Calculated properties

O vacancy near the interface of SiO2 on polar GaN surfaces, 1.1 Å into the amorphous SiO2 from interface 2, the N face, (000-1), of GaN against SiO2, total charge 0, reaction: Si-Si + H2 → Si-H + H-Si | r2SCAN + transition-state theory with a kT/h prefactor (remark: one path at one site in one model; not checked against measurements) | log10 of the zero-point-corrected forward rate per second (at 125 °C): -18.7 | log10 of the zero-point-corrected forward rate per second (at 400 °C): -5.6 | log10 of the zero-point-corrected reverse rate per second (at 125 °C): -8.3 | log10 of the zero-point-corrected reverse rate per second (at 400 °C): 0.6
Ti5Si3 [P63/mcm], He trapped at a vacancy of Ti, the lowest of the inequivalent Ti sites, He next to 8 Ti and 6 Si | r²SCAN | Bader charge of He: -0.11 e | Bader volume of He: 5.3 Å³